{"formula": "(3 1 7̄)/(1̄ 5̄ 7) asymmetric boundary (θ = 107°) in the C54 phase of TiSi₂", "case": "in the a<b<c setting", "xc": "GGA-PBEsol", "remark": "not checked against measurements", "excess energy of the grain boundary per unit area [J/m^2]": 1.44}